Simulation summary

formula & space group & system & method & remark & result \\
\hline
ordered SrSe$_{0.5}$S$_{0.5}$ (1 1 0) & P4/mmm & d$_{slab}$ = 6.2 Å & LDA & doubtful: it includes the strain energy of another functional's geometry & surface formation energy 0.54 J/m2 \\
ZnBeHgCdS$_4$ & Cm & - & r2SCAN & - & mean interatomic distance between zinc and its 4 nearest neighbouring atoms 2.393 Å; mean interatomic distance between beryllium and its 4 nearest neighbouring atoms 2.202 Å \\